First-principles data

Q: What does TM give for a rhombohedral PtAuAg2(11-20) slab (space group R-3m, No. 166) (8.4 Å film) (remark: doubtful)?
A: The density of states within about 0.2 eV of the Fermi level is 0.601 states/eV per atom.

Task: estimate the r2SCAN result for the (100) surface of NiCu2Si (space group I-4m2) (3.6 Å film) (remark: doubtful).
Answer: density of states within about 0.2 eV of the Fermi level 0.382 states/eV per atom

Q: What does PBEsol give for a monoclinic FeIr5(010) slab (space group Cm, No. 8) (4.1 Å film)?
A: The density of states within about 0.2 eV of the Fermi level is 1.380 states/eV per atom, the spin polarisation near the Fermi level is 1.98 % and the largest spin moment on one atom is 2.844 μB.

Q: What does HSE06 give for a (100)-oriented slab of BaAu4As2 (about 12 Å thick (on the ordered crystal's own axes), with Hg for the outermost Au) (remark: doubtful)?
A: The density of states within about 0.2 eV of the Fermi level is 0.331 states/eV per atom.